{"compound": "Cu9Ga13S24", "space_group": "P-4", "method": "r²SCAN", "effective mass of electrons [mₑ]": 0.47}
{"compound": "cubic LiCa4B3N6", "space_group": "Im-3m", "method": "r²SCAN", "effective mass of electrons [mₑ]": 0.44}
{"compound": "rhombohedral TlLaCd3Se5", "space_group": "R3m", "method": "r²SCAN+rVV10", "effective mass of electrons [mₑ]": 0.21}
{"compound": "trigonal Pb3SnS3I2", "space_group": "P3m1", "method": "r²SCAN+rVV10", "effective mass of electrons [mₑ]": 0.41}
{"compound": "CsCuCl2", "space_group": "Cmcm", "method": "r²SCAN+rVV10", "effective mass of electrons [mₑ]": 0.40}
{"compound": "monoclinic Ca5P8", "space_group": "C2/m", "method": "r²SCAN", "effective mass of electrons [mₑ]": 0.55}
{"compound": "orthorhombic Na2PtO2", "space_group": "Immm", "method": "r²SCAN", "effective mass of electrons [mₑ]": 1.00}
{"compound": "monoclinic PbV2O6", "space_group": "C2/m", "method": "r²SCAN", "effective mass of electrons [mₑ]": 8.03}
{"compound": "monoclinic InGa3Se4", "space_group": "Pm", "method": "r²SCAN+rVV10", "effective mass of electrons [mₑ]": 0.14}
{"compound": "defect chalcopyrite ZnGa2Te4", "space_group": "I-4", "method": "r²SCAN+rVV10", "effective mass of electrons [mₑ]": 0.40}
{"compound": "SbBO4", "space_group": "I-4", "method": "r²SCAN", "effective mass of electrons [mₑ]": 0.63}
{"compound": "Si3As2PCl3", "space_group": "P31m", "method": "r²SCAN+rVV10", "effective mass of electrons [mₑ]": 0.32}
{"compound": "AlGeTe", "space_group": "R-3m", "method": "r²SCAN+rVV10", "effective mass of electrons [mₑ]": 0.10}
{"compound": "orthorhombic ScOI", "space_group": "Pmmn", "method": "r²SCAN+D4", "effective mass of electrons [mₑ]": 1.46}
{"compound": "NbSe2I2", "space_group": "C2/m", "method": "r²SCAN+rVV10", "effective mass of electrons [mₑ]": 1.44}
{"compound": "tetragonal AgHg2PBr2", "space_group": "I-42d", "method": "r²SCAN+D4", "effective mass of electrons [mₑ]": 0.21}
{"compound": "β-KBiS2", "method": "r²SCAN+rVV10", "effective mass of electrons [mₑ]": 0.29}
{"compound": "monoclinic RbCd3V3O11", "space_group": "P2_1/c", "method": "r²SCAN", "effective mass of electrons [mₑ]": 13.13}
{"compound": "K3TlF4", "space_group": "I4/mmm", "method": "r²SCAN", "effective mass of electrons [mₑ]": 0.93}
{"compound": "monoclinic Zr2N2ICl", "space_group": "P2/m", "method": "r²SCAN+rVV10", "effective mass of electrons [mₑ]": 0.81}
{"compound": "anti-K2NiF4-type Ca4As2O", "method": "r²SCAN", "effective mass of electrons [mₑ]": 0.33}
{"compound": "fergusonite YNbO4", "space_group": "C2/c", "method": "r²SCAN", "effective mass of electrons [mₑ]": 1.86}
{"compound": "tetragonal SrBi2Sb2O9", "space_group": "I4/mmm", "method": "r²SCAN", "effective mass of electrons [mₑ]": 0.44}
{"compound": "orthorhombic KCaICl2", "space_group": "Cmcm", "method": "r²SCAN+rVV10", "effective mass of electrons [mₑ]": 1.05}